First-principles data

| crystal | space group | system | theory | result |
|---|---|---|---|---|
| SrMg₂Sn₂ | I4/mmm | +2.4% strain applied along the [110] axis | HSE06 | density of states within about 0.2 eV of the Fermi energy 0.231 states/eV per atom; energy relative to the unstrained structure 2.175 meV per atom; stress along the uniaxial loading direction (positive for tension) 1.004 GPa |
| ZrAuAl | F4̄3m | - | rSCAN | electron band mass 0.39 m0 |